| formula | space group | measured | theory | result |
|---|---|---|---|---|
| C10H6Cl4O2P2 | P21 | - | DFT-HSE06 | calculated lowest direct bandgap 3.64 eV; calculated fundamental gap including spin–orbit effects 3.62 eV |
| Rb2TlAlAs2 | Ibam | - | r2SCAN+rVV10 | calculated lowest direct bandgap 0.77 eV; calculated fundamental gap including spin–orbit effects 0.55 eV |
| Fr2OsBrClF4 | Fmm2, #42 | - | DFT-HSE06 | calculated lowest direct bandgap 2.12 eV |
| In2Ti2O7 | C2/m, #12 | - | DFT-HSE06 | calculated lowest direct bandgap 4.86 eV; calculated fundamental gap including spin–orbit effects 4.86 eV |
| MgGaAlTe2Se2 | C2, #5 | - | DFT-HSE06 | calculated lowest direct bandgap 2.50 eV; calculated fundamental gap including spin–orbit effects 2.29 eV; calculated lowest direct energy gap with spin–orbit effects 2.34 eV |
| Ba8AuAs5 | I-4 | - | r2SCAN+rVV10 | calculated lowest direct bandgap 1.13 eV; calculated fundamental gap including spin–orbit effects 0.82 eV |
| CuZnMnSnSe4 | I-4, #82 | - | DFT-HSE06 | calculated lowest direct bandgap 0.61 eV; calculated fundamental gap including spin–orbit effects 0.42 eV |
| Rb2K2Sb2O5 | Cm, #8 | - | DFT-HSE06 | calculated lowest direct bandgap 4.23 eV; calculated fundamental gap including spin–orbit effects 4.12 eV; calculated lowest direct energy gap with spin–orbit effects 4.22 eV |
| RbAc2US6 | R3, #146 | - | DFT-HSE06 | calculated lowest direct bandgap 2.65 eV |
| Rb2ClF6 | I4/mmm | - | DFT-HSE06 | calculated lowest direct bandgap 2.06 eV |
| CuAuTe2Se2 | P2/c, #13 | - | DFT-HSE06 | calculated lowest direct bandgap 0.66 eV; calculated fundamental gap including spin–orbit effects 0.26 eV; calculated lowest direct energy gap with spin–orbit effects 0.71 eV |
| ordered Hf0.5Ti0.5O2 | I41md, #109 | Hf0.5Ti0.5O2 (orthorhombic, Pbcn): optical gap = 3.42 eV (film, as deposited, indirect allowed transition, XPS Hf:Ti 0.48:0.52, optical absorption) | DFT-HSE06 | calculated lowest direct bandgap 4.16 eV; calculated fundamental gap including spin–orbit effects 3.96 eV; calculated lowest direct energy gap with spin–orbit effects 4.16 eV |